First-principles data

We ran hybrid DFT (HSE06) on N-on-O substitutional defect near the amorphous Al$_{2}$O$_{3}$/amorphous In$_{3}$GaZn$_{2}$O$_{8}$ heterointerface (mixed Ga/In/Zn coordination (1/1/2), 6.9 Å inside a-In$_{3}$GaZn$_{2}$O$_{8}$ from interface 1) (remark: one site in one model; the glass itself may hold the carrier; includes a wider rearrangement of the stack; not converged with the cell's size; this method missed its lab check; includes rebonding) and found that its ΔQ between the relaxed geometries of charge states +3 and -1 is 34.1 amu^½ Å.
When V$_{Zr}$ in zircon (ZrSiO$_{4}$) (spin-polarized, total moment 2 μB at charge state +2 and 1 μB at charge state +1) is calculated with DFT (r2SCAN) (remark: the spin is unsure), the mass-weighted atomic displacement between the relaxed +2 and +1 charge states is 1.82 amu^½ Å and the largest atomic displacement between the +2 and +1 charge states is 0.13 Å.
When Be on C's site next to a vacancy of C in C (Fd-3m) (net spin 2 μB at charge -2 and 1 μB at charge -3) is calculated with HISS (remark: an unsure charge correction), the mass-weighted atomic displacement between the relaxed -2 and -3 charge states is 0.64 amu^½ Å and the largest atomic displacement between the -2 and -3 charge states is 0.17 Å.
When the Ge$_{Ga}$-Mn$_{Ga}$ associate in gallium mononitride (spin-polarized, total moment 3 μB at charge state +2 and 4 μB at charge state +1) is calculated with DFT (r2SCAN) (remark: the pair isn't bound at some charges), the mass-weighted atomic displacement between the relaxed +2 and +1 charge states is 1.36 amu^½ Å and the largest atomic displacement between the +2 and +1 charge states is 0.14 Å.
When Fe$_{Mg}$ in magnesium monoxide (spin-polarized, total moment 4 μB at charge state +2 and 5 μB at charge state +1) is calculated with hybrid DFT (HSE06), the mass-weighted atomic displacement between the relaxed +2 and +1 charge states is 1.56 amu^½ Å and the largest atomic displacement between the +2 and +1 charge states is 0.15 Å.
When the V$_{Si}$-O$_{i}$ associate in zincblende GeSi (ordered alloy, total magnetic moment 0 μB for q = 0 and 1 μB for q = -1) is calculated with DD-r²SCAN (remark: the same atoms are lower as another defect), the mass-weighted atomic displacement between the relaxed 0 and -1 charge states is 2.12 amu^½ Å and the largest atomic displacement between the 0 and -1 charge states is 0.11 Å.
When the Al$_{Si}$-Sn$_{Si}$ associate in quartz (silicon(IV) oxide) (P3$_{2}$21) (total magnetic moment 2 μB for q = +1 and 1 μB for q = 0, metastable configuration at q = 0) is calculated with hybrid DFT (HSE06), the mass-weighted atomic displacement between the relaxed +1 and 0 charge states is 4.25 amu^½ Å and the largest atomic displacement between the +1 and 0 charge states is 0.24 Å.
When Ga-on-Si substitutional defect near the amorphous SiO$_{2}$/amorphous InGaZnO$_{4}$ heterointerface (z = 1.0 Å into a-SiO$_{2}$ (z = 0 at interface 2), bonding neighbors: 4 O) is calculated with hybrid DFT (HSE06) (remark: one site in one model; involves a charge at which the stack's own anions bond to each other; this method missed its lab check; includes rebonding), the ΔQ between the relaxed geometries of charge states +1 and -1 is 16.7 amu^½ Å.
When Hf$_{Ga}$ in gallium monophosphide (spin-polarized, total moment 0 μB at charge state +1 and 1 μB at charge state 0) is calculated with HISS, the mass-weighted atomic displacement between the relaxed +1 and 0 charge states is 1.10 amu^½ Å and the largest atomic displacement between the +1 and 0 charge states is 0.04 Å.
We ran HISS on Cr$_{La}$ in hexagonal lanthanum sesquioxide (total magnetic moment 4 μB for q = -1 and 5 μB for q = -2, metastable configuration at q = -1) (remark: one charge is never the lowest (negative U); the spin is unsure) and found that its mass-weighted atomic displacement between the relaxed -1 and -2 charge states is 4.18 amu^½ Å and its largest atomic displacement between the -1 and -2 charge states is 0.41 Å.
When the N$_{Ge}$-Sn$_{Ge}$ associate in germanium (spin-polarized, total moment 1 μB at charge state 0 and 0 μB at charge state -1) is calculated with DD-r²SCAN, the mass-weighted atomic displacement between the relaxed 0 and -1 charge states is 7.02 amu^½ Å and the largest atomic displacement between the 0 and -1 charge states is 0.97 Å.
When interstitial H near the interface of SiO2 on the polar faces of GaN (1.8 Å into the amorphous SiO2 from interface 1, the Ga face, (0001), of GaN against SiO2, bonded to 1 O at charge +1, bonded to 1 Si at charge -1) is calculated with hybrid DFT (HSE06) (remark: one site in one model; a metastable level; includes a wider rearrangement of the stack; the H stays a proton, with its electrons on the stack's own atoms; this method missed its lab check; includes rebonding), the ΔQ between the relaxed geometries of charge states 0 and -1 is 2.9 amu^½ Å.
When the Mg$_{Zn}$-V$_{O}$ associate in zinc monoxide (spin-polarized, total moment 0 μB at charge state +2 and 1 μB at charge state +1) is calculated with HISS (remark: one charge is never the lowest (negative U); the pair isn't bound at some charges), the mass-weighted atomic displacement between the relaxed +2 and +1 charge states is 5.75 amu^½ Å and the largest atomic displacement between the +2 and +1 charge states is 0.44 Å.
When Sb on N's site in wurtzite AlN (P63mc) (net spin 2 μB at charge +2 and 1 μB at charge +1) is calculated with DD-r²SCAN (remark: the spin is unsure), the mass-weighted atomic displacement between the relaxed +2 and +1 charge states is 1.33 amu^½ Å and the largest atomic displacement between the +2 and +1 charge states is 0.09 Å.
When the S$_{O}$-V$_{O}$ associate in beta-gallium sesquioxide (3-fold Ga-coordinated O site (mean distance 1.91 Å) and 3-fold Ga-coordinated O site (mean distance 1.91 Å), total magnetic moment 0 μB for q = +2 and 1 μB for q = +1, metastable configuration for q = +2) is calculated with DD-r²SCAN (remark: one charge is never the lowest (negative U)), the mass-weighted atomic displacement between the relaxed +2 and +1 charge states is 6.95 amu^½ Å and the largest atomic displacement between the +2 and +1 charge states is 0.76 Å.
When oxygen interstitial near the heterointerface of an amorphous La$_{2}$O$_{3}$ film on amorphous SiO$_{2}$ (1.8 Å from interface 1 in a-La$_{2}$O$_{3}$, bonded to 4 La for q = +2 and to 4 La for q = -2) is calculated with hybrid DFT (HSE06) (remark: one site in one model; the defect moves or rebonds away from this site; not converged with the cell's size; its depth differs with its charge; this method missed its lab check; includes rebonding), the ΔQ between the relaxed geometries of charge states +2 and 0 is 13.4 amu^½ Å.
We ran HISS on the C$_{Si}$-Ti$_{Si}$ associate in beta-trisilicon tetranitride (total magnetic moment 0 μB for q = -2 and 1 μB for q = -3, metastable configuration at q = -2) (remark: it has rearranged away from the named sites) and found that its mass-weighted atomic displacement between the relaxed -2 and -3 charge states is 1.12 amu^½ Å and its largest atomic displacement between the -2 and -3 charge states is 0.10 Å.
We ran HISS on interstitial B in BN (F-43m) (net spin 1 μB at charge +2 and 0 μB at charge +1) (remark: one charge is never the lowest (negative U)) and found that its mass-weighted atomic displacement between the relaxed +2 and +1 charge states is 3.97 amu^½ Å and its largest atomic displacement between the +2 and +1 charge states is 0.88 Å.
We ran DFT (r2SCAN) on Si$_{i}$ in elemental silicon (spin-polarized, total moment 0 μB at charge state +2 and 1 μB at charge state +1) (remark: one charge is never the lowest (negative U)) and found that its mass-weighted atomic displacement between the relaxed +2 and +1 charge states is 2.85 amu^½ Å and its largest atomic displacement between the +2 and +1 charge states is 0.47 Å.
When missing N atom near the interface of a Si$_{3}$N$_{4}$ film on GaN(1-100) (at a depth of 0.5 Å in the GaN from interface 2, with 3 Ga + 1 Si as nearest neighbors) is calculated with hybrid DFT (HSE06) (remark: one site in one model; one charge is only metastable; this method missed its lab check; includes rebonding), the ΔQ between the relaxed geometries of charge states -1 and -3 is 7.6 amu^½ Å.
When Al$_{Zr}$ in hafnium zirconate (Pc) (spin-polarized, total moment 2 μB at charge state +1 and 1 μB at charge state 0) is calculated with DD-r²SCAN (remark: the same atoms are lower as another defect), the mass-weighted atomic displacement between the relaxed +1 and 0 charge states is 3.25 amu^½ Å and the largest atomic displacement between the +1 and 0 charge states is 0.17 Å.
We ran hybrid DFT (HSE06) on interstitial Al in alpha-Al2O3 (R-3c) (net spin 1 μB at charge 0 and 0 μB at charge -1, in a metastable form at charge 0) and found that its mass-weighted atomic displacement between the relaxed 0 and -1 charge states is 1.76 amu^½ Å and its largest atomic displacement between the 0 and -1 charge states is 0.20 Å.
We ran DFT (r2SCAN) on N on O's site in cubic Y2O3 (Ia-3) (net spin 1 μB at charge +4 and 2 μB at charge +3, in a metastable form at charge +3) (remark: it has rearranged away from the named sites; one charge is never the lowest (negative U); a lower electronic state was found) and found that its mass-weighted atomic displacement between the relaxed +4 and +3 charge states is 2.75 amu^½ Å and its largest atomic displacement between the +4 and +3 charge states is 0.16 Å.
We ran HISS on Cd$_{Sn}$ in rutile tin(IV) oxide (total magnetic moment 3 μB for q = +1 and 2 μB for q = 0, metastable configuration at q = 0) and found that its mass-weighted atomic displacement between the relaxed +1 and 0 charge states is 1.28 amu^½ Å and its largest atomic displacement between the +1 and 0 charge states is 0.08 Å.